Computed values

| Formula | Symmetry | Theory | Result |
|---|---|---|---|
| Mg4Se3S | R3m | HSE | theoretical band gap 3.69 eV |
| alpha-samarium sesquisulfide | - | r²SCAN | mean Bader charge (Sm) 1.95 e; mean Bader charge (S) -1.30 e |